DFT results

[ωB97M-V//ωB97X-D3(BJ)] reactant complex of the gas-phase abstraction Ir(cod)Cp + CH3 → Ir(cyclo[CH2CH2CHCHCH2CHCHCH])Cp + CH4, doublet; cod: 1,5-cyclooctadiene (remark: not checked against measurements): enthalpy at 298 K relative to the separated reactants = -7.1 kJ/mol